First-principles data

formula  symmetry  theory  remark  result
SrLa12Sn2TcO24  R-3  r2SCAN  the magnetic order is undecided  site magnetic moment (max.) 3.53 μ_B; volume magnetization μ_0M 0.08 T; magnetic energy difference ΔE = E_other − E_FM (lowest-energy other order) 0.0 meV per magnetic atom
AlRuFe₂Sc₂  C2/m  r2SCAN  the magnetic order is undecided  site magnetic moment (max.) 2.56 μ_B; volume magnetization μ_0M 0.00 T; Fermi-level spin polarization magnitude 0.00 %; magnetic energy difference ΔE = E_other − E_FM (lowest-energy other order) -3 meV per magnetic atom
Pt₃Cu₃CaO₈  R3  r2SCAN  -  site magnetic moment (max.) 0.33 μ_B; volume magnetization μ_0M 0.00 T; Fermi-level spin polarization magnitude 0.00 %; magnetic energy difference ΔE = E_other − E_FM (lowest-energy other order) -4 meV per magnetic atom
Ta₄Ti₆Sc₆C₁₅  Im3̄m  r2SCAN  the magnetic order is undecided  site magnetic moment (max.) 0.02 μ_B; volume magnetization μ_0M 0.03 T; Fermi-level spin polarization magnitude 24 %
Mo₁₂ZrLu₆EuO₄₈  P1  r2SCAN  the magnetic order is undecided  site magnetic moment (max.) 6.47 μ_B; volume magnetization μ_0M 0.06 T; magnetic energy difference ΔE = E_other − E_FM (lowest-energy other order) 0.0 meV per magnetic atom
Ni2CuAl  Fm-3m  r2SCAN  the magnetic order is undecided  site magnetic moment (max.) 0.17 μ_B; volume magnetization μ_0M 0.08 T; Fermi-level spin polarization magnitude 12 %; magnetic energy difference ΔE = E_other − E_FM (lowest-energy other order) 1 meV per magnetic atom
MoK₃O₅  P3̄m1  r2SCAN+U  -  site magnetic moment (max.) 0.88 μ_B; volume magnetization μ_0M 0.00 T; magnetic energy difference ΔE = E_other − E_FM (lowest-energy other order) -90 meV per magnetic atom
Pb₂Fe₄W  Ibam  r2SCAN  -  site magnetic moment (max.) 2.92 μ_B; volume magnetization μ_0M 0.00 T; Fermi-level spin polarization magnitude 0.00 %; magnetic energy difference ΔE = E_other − E_FM (lowest-energy other order) -38 meV per magnetic atom
CsAgUSe3  Cmcm  r2SCAN+rVV10  the magnetic order is undecided  site magnetic moment (max.) 2.00 μ_B; volume magnetization μ_0M 0.13 T
Ca₇Ag₂₄LiF₄₈  Cm  r2SCAN  the magnetic order is undecided  site magnetic moment (max.) 0.52 μ_B; volume magnetization μ_0M 0.01 T; magnetic energy difference ΔE = E_other − E_FM (lowest-energy other order) -2 meV per magnetic atom
IrCr₂Cu₃O₆  C2/m  r2SCAN+U  the magnetic order is undecided  site magnetic moment (max.) 2.47 μ_B; volume magnetization μ_0M 0.52 T; magnetic energy difference ΔE = E_other − E_FM (lowest-energy other order) 0.0 meV per magnetic atom
AlIr₃Fe₄  P2₁/m  r2SCAN  -  site magnetic moment (max.) 3.31 μ_B; volume magnetization μ_0M 1.56 T; Fermi-level spin polarization magnitude 2 %; magnetic energy difference ΔE = E_other − E_FM (lowest-energy other order) 38 meV per magnetic atom